| crystal | space group | case | functional | remark | surface energy [J/m2] |
|---|---|---|---|---|---|
| orthorhombic OsCsNO3(010) | Pnma | 3.6 Å film | r2SCAN meta-GGA | - | 0.2 |
| hexagonal Al3RhNb2(10-10) | P6_3/mmc | 4.5 Å film | r²SCAN+SOC | - | 2.1 |
| L21 GaCo2Nb(110) | - | 6.2 Å film | r2SCAN meta-GGA | doubtful | 2.5 |
| AlHf2C MAX phase(11-20) | P6_3/mmc | 8.1 Å film | N12 | doubtful: it includes the strain energy of another functional's geometry | 2.6 |
| Hf2NiGe2 | C2/m | (010) surface, 7.8 Å film | GGA-PBEsol | - | 2.3 |
| AgCuNiSn | Ama2 | (010) surface, 8.9 Å film | r2SCAN meta-GGA | - | 0.8 |
| cubic Ni2B(110) | Fm-3m | 8.5 Å film | PET-OMat-S (machine-learned potential) | - | 2.2 |
| trigonal Sn4CuAu2Co(11-20) | P3m1 | 6.2 Å film | r2SCAN meta-GGA | - | 1.0 |
| cubic GaCoGe(110) | F-43m | 5.9 Å film | BEEF-vdW | doubtful: it includes the strain energy of another functional's geometry | 1.1 |
| trigonal Bi2NiAu(10-10) | P-3m1 | 7.5 Å film | HSEsol+SOC | doubtful: it includes the strain energy of another functional's geometry | 0.6 |
| orthorhombic Au2NiLa(001) | Cmcm | 15.0 Å film | r2SCAN meta-GGA | - | 1.2 |
| tetragonal PdNb2(101) | I4/mcm | 9.9 Å film | BEEF-vdW | doubtful: it includes the strain energy of another functional's geometry | 2.0 |
| MgCdSSe | P3m1 | (11-20) surface, 6.3 Å film | GGA-PBEsol | - | 0.5 |
| tetragonal PbLi2GeSe4(100) | I-42m | 10.3 Å film | r2SCAN meta-GGA | - | 0.4 |
| tetragonal Ni2Zr2Sc(101) | P4/mbm | 10.4 Å film | DFT-LDA | doubtful: it includes the strain energy of another functional's geometry | 2.0 |
| rhombohedral CuAg3(11-20) | R-3m | 12.7 Å film | PET-OMat-S (machine-learned potential) | - | 0.9 |